{"formula": "hydrogenated amorphous silicon, with 10% H (modelled as H12Si108)", "case": "reaction Si-H + H2 → Si-H + H2 of one molecule with one Si-H bond, at one 1.49 Å bond picked as typical, with the attacked Si bonded to 1 H and 3 Si, and the leaving H to 1 Si", "xc": "r²SCAN on r²SCAN+rVV10 geometries", "remark": "not checked against measurements; a learned potential made the glass; some cells of the glass have a lower form", "energy of the pre-reaction complex relative to the gas-phase molecule and the bare glass [eV]": 0.32}
{"formula": "bond scission in a free Bi(SH)2 molecule to form Bi(SH) and SH", "xc": "B2GP-PLYP-D3(BJ)//ωB97X-D3(BJ)", "remark": "not checked against measurements", "BDE(0 K) [eV]": 1.98}